Calculated properties

compound & case & functional & quadrupole coupling eQVzz/h of ¹¹B [MHz] & net spin on the atom (in its Voronoi cell) [electrons] & net s spin on the atom (in its PAW sphere) [electrons] & net p spin on the atom (in its PAW sphere) [electrons] \\
\hline
c-boron nitride & complex formed by a Be atom occupying a B lattice site and a C atom occupying a N lattice site, charge -1, spin 1/2, about C3v symmetry, nucleus: B with 4 N at 1.55 to 1.57 Å, 3.83 Å from the atom with the most spin, mean of 3 alike & HSE06 & -0.18 & 0.005 & 0.001 & 0.003 \\